At the r2SCAN+rVV10 level, HCl-dosed m-HfO2(-111), initially clean, at an uptake of 10.7 HCl nm⁻² (in-plane supercell area: 1.31 nm2) (remark: a rebuilt layer, which a real surface needn't reach; from a provisional projection) shows a mean ICOHP of the intact O–Hf back bonds before modification, for surface O bonded to 1 H of the added atoms of -4.78 eV and a final-state average ICOHP of the unbroken back bonds to Hf of surface O atoms having 1 added H neighbors of -4.17 eV.